PdPt2AsTe in P21/m, on the lattice of PdNi2AsTe by r2SCAN => DOS within ~0.2 eV of E_F 0.534 states/eV per atom
NaLi2CrO4 in I-42m, at 10 GPa by MACE-MPA-0 (machine-learned potential) => average volume per atom 10.3 Å³ per atom